DFT results

At the binary-encounter-Bethe (BEB) theory on Hartree-Fock orbitals with an ωB97M-V threshold level, gaseous OsO3 (name: osmium trioxide) (remark: not checked against measurements; Hartree-Fock's electronic state may differ from DFT's) shows a total ionisation cross section σ_ion for 12 eV electrons of 0.0276 Å², a total ionisation cross section σ_ion for 15 eV electrons of 0.293 Å², a total ionisation cross section σ_ion for 20 eV electrons of 1.46 Å², a total ionisation cross section σ_ion for 30 eV electrons of 3.88 Å², a total ionisation cross section σ_ion for 50 eV electrons of 6.27 Å² and a total ionisation cross section σ_ion for 70 eV electrons of 7.14 Å².

At the binary-encounter-Bethe (BEB) theory on Hartree-Fock orbitals with an ωB97M-V threshold level, gaseous ReO3(NH2) (name: amidotrioxorhenium) (remark: not checked against measurements; Hartree-Fock's electronic state may differ from DFT's) shows a total ionisation cross section σ_ion for 12 eV electrons of 0.0601 Å², a total ionisation cross section σ_ion for 15 eV electrons of 0.471 Å², a total ionisation cross section σ_ion for 20 eV electrons of 2.00 Å², a total ionisation cross section σ_ion for 30 eV electrons of 5.08 Å², a total ionisation cross section σ_ion for 50 eV electrons of 8.15 Å² and a total ionisation cross section σ_ion for 70 eV electrons of 9.25 Å².

At the binary-encounter-Bethe (BEB) theory on Hartree-Fock orbitals with an ωB97M-V threshold level, gaseous VO2F (name: fluorodioxovanadium) (remark: not checked against measurements; its ionization threshold is unsure; Hartree-Fock's electronic state may differ from DFT's) shows a total ionisation cross section σ_ion for 12 eV electrons of 0.00575 Å², a total ionisation cross section σ_ion for 15 eV electrons of 0.205 Å², a total ionisation cross section σ_ion for 20 eV electrons of 1.19 Å², a total ionisation cross section σ_ion for 30 eV electrons of 3.16 Å², a total ionisation cross section σ_ion for 50 eV electrons of 5.19 Å² and a total ionisation cross section σ_ion for 70 eV electrons of 6.02 Å².

At the binary-encounter-Bethe (BEB) theory on Hartree-Fock orbitals with an ωB97M-V threshold level, gaseous HfCl4(OMe2) (name: tetrachloro(dimethyl ether)hafnium) (remark: not checked against measurements; Hartree-Fock's electronic state may differ from DFT's) shows a total ionisation cross section σ_ion for 12 eV electrons of 0.258 Å², a total ionisation cross section σ_ion for 15 eV electrons of 2.26 Å², a total ionisation cross section σ_ion for 20 eV electrons of 7.45 Å², a total ionisation cross section σ_ion for 30 eV electrons of 14.7 Å², a total ionisation cross section σ_ion for 50 eV electrons of 20.9 Å² and a total ionisation cross section σ_ion for 70 eV electrons of 22.3 Å².

According to binary-encounter-Bethe (BEB) theory on Hartree-Fock orbitals with an ωB97M-V threshold, gaseous SiMe2Cl2 (name: dichlorodimethylsilane) (remark: not checked against measurements) has a total ionisation cross section σ_ion for 12 eV electrons of 0.136 Å², a total ionisation cross section σ_ion for 15 eV electrons of 1.32 Å², a total ionisation cross section σ_ion for 20 eV electrons of 4.77 Å², a total ionisation cross section σ_ion for 30 eV electrons of 9.70 Å², a total ionisation cross section σ_ion for 50 eV electrons of 13.7 Å² and a total ionisation cross section σ_ion for 70 eV electrons of 14.5 Å².

According to binary-encounter-Bethe (BEB) theory on Hartree-Fock orbitals with an ωB97M-V threshold, gaseous BiBr3 (name: bismuth tribromide) (remark: not checked against measurements) has a total ionisation cross section σ_ion for 12 eV electrons of 0.677 Å², a total ionisation cross section σ_ion for 15 eV electrons of 3.55 Å², a total ionisation cross section σ_ion for 20 eV electrons of 7.87 Å², a total ionisation cross section σ_ion for 30 eV electrons of 12.7 Å², a total ionisation cross section σ_ion for 50 eV electrons of 15.9 Å² and a total ionisation cross section σ_ion for 70 eV electrons of 15.9 Å².

According to binary-encounter-Bethe (BEB) theory on Hartree-Fock orbitals with an ωB97M-V threshold, gaseous HOCO (name: hydroxyformyl radical) (remark: not checked against measurements) has a total ionisation cross section σ_ion for 12 eV electrons of 0.0826 Å², a total ionisation cross section σ_ion for 15 eV electrons of 0.252 Å², a total ionisation cross section σ_ion for 20 eV electrons of 0.839 Å², a total ionisation cross section σ_ion for 30 eV electrons of 2.21 Å², a total ionisation cross section σ_ion for 50 eV electrons of 3.67 Å² and a total ionisation cross section σ_ion for 70 eV electrons of 4.23 Å².

According to binary-encounter-Bethe (BEB) theory on Hartree-Fock orbitals with an ωB97M-V threshold, gaseous MoF4Cl (name: chlorotetrafluoromolybdenum) (remark: not checked against measurements; Hartree-Fock's electronic state may differ from DFT's) has a total ionisation cross section σ_ion for 12 eV electrons of 0.0814 Å², a total ionisation cross section σ_ion for 15 eV electrons of 0.287 Å², a total ionisation cross section σ_ion for 20 eV electrons of 1.38 Å², a total ionisation cross section σ_ion for 30 eV electrons of 4.39 Å², a total ionisation cross section σ_ion for 50 eV electrons of 7.65 Å² and a total ionisation cross section σ_ion for 70 eV electrons of 8.98 Å².